AlBeMgAgTe$_{4}$ (space group No. 7) was studied in HSE06, where its computed minimum vertical gap between the valence and conduction bands equals 2.77 eV.
LiAl2O2N (space group Pmc21) was studied in r2SCAN+rVV10, where its computed minimum vertical gap between the valence and conduction bands equals 4.69 eV.
MoSnO$_{4}$F$_{2}$ (space group No. 2) was studied in HSE06, where its computed minimum vertical gap between the valence and conduction bands equals 4.39 eV and its computed fundamental gap including spin–orbit effects equals 4.31 eV.
Within HSEsol, CdCuLiGeS$_{4}$ (space group No. 82) is found to have a computed minimum vertical gap between the valence and conduction bands of 2.56 eV, a computed fundamental gap including spin–orbit effects of 2.55 eV, a mass per unit volume of 3.94 g/cm3 and an energy relative to competing phases of 5 meV atom⁻¹.
Within HSE06, C2F4 (space group P21/c) is found to have a computed minimum vertical gap between the valence and conduction bands of 6.42 eV.
AlCa$_{2}$LiAs$_{2}$Se (space group No. 10) was studied in r2SCAN, where its computed minimum vertical gap between the valence and conduction bands equals 1.30 eV.
TeSe (space group P3121) was studied in HSE06, where its computed minimum vertical gap between the valence and conduction bands equals 1.09 eV. Measurements on Se0.5Te0.5 (alloy, P3121) find an optical gap of 0.75 eV (approximate, nominal composition, optical absorption).
Within HSE06, Sr$_{4}$NaSiS$_{4}$ (space group No. 82) is found to have a computed minimum vertical gap between the valence and conduction bands of 2.51 eV and a computed fundamental gap including spin–orbit effects of 2.43 eV.